First-principles data

| crystal | space group | method | E<sub>form</sub> [eV/atom] |
|---|---|---|---|
| Ge<sub>5</sub>As | C2/m | r²SCAN | 0.30 |